Computed values

BaAg2Ga3 in P6/mmm, #191 by r2SCAN => volume 21.5 Å³/atom
ScPt2In in Fm-3m by PBEsol => volume 17.2 Å³/atom